Simulation summary

optB88-vdW gives Sb at the As position in tetragonal BaCuAs [I4_1md] (substituted fraction x = 1/10) a substitution energy of 0.39 eV. PBEsol gives Lu at the Sc position in monoclinic ScSi2 (scandium disilicide) [C2/c] (substituted fraction x = 1/16) a substitution energy of 0.21 eV. HSE06 predicts that Cu at the Cd position (site 2 of 3) in rhombohedral Cd3Zn4Te7 [R3m] (substituted fraction x = 1/9) (remark: doubtful) has a calculated widest gap near the Fermi level of 1.468 eV, a net spin moment of the cell of 0.000 μB and a largest spin moment on one atom of 0.000 μB. CHGNet 0.3.0 (machine-learned potential) gives the (001) surface of orthorhombic GeO2 (germanium(IV) oxide) [Pnma] (d_slab = 12.2 Å) a surface energy of 0.79 J/m². LDA predicts that Ag at the Rh position in tetragonal IrRhIn2 [P4/mmm] (substituted fraction x = 1/8) has a density of states within about 0.4 eV of the Fermi level of 0.475 states/eV per atom. r²SCAN gives rhombohedral Zr3TaC2N2 [R-3m] a lattice constant a of 3.240 Å, a lattice constant c of 31.77 Å, a density of 8.737 g/cm³, a mean distance to the nearest neighbour of 2.277 Å and a shortest distance between two atoms of 2.254 Å. PBEsol predicts that the neutral Zr vacancy in monoclinic Zr2Ti6Si7Ge [Cm] (32-atom simulation cell, with respect to the elemental phases) has a formation energy of 3.77 eV. r²SCAN gives a neutral Ca vacancy in SrCaBi6 [P4/mmm] (32-atom cell) (remark: doubtful) a density of states within about 0.4 eV of the Fermi level of 0.514 states/eV per atom. rev-vdW-DF2 gives rhombohedral Hf5Ti2C3N4 [R3m] (remark: doubtful: it includes the strain energy of another functional's geometry) a formation energy of -1.55 eV per atom. r²SCAN predicts that tetragonal RhPdZnGa (110) [P4mm] (d_slab = 8.6 Å) has a work function of 4.85 eV. HSE06 predicts that Ir at the Cd position in Sr2PbO4-type dicadmium stannate (substituted fraction x = 1/8) has a calculated widest gap near the Fermi level of 0.807 eV and a calculated gap between filled and empty levels of 0.000 eV. r²SCAN gives orthorhombic MgNi6AsP3 [Amm2] a mean distance from P to its 6 nearest neighbours of 2.302 Å.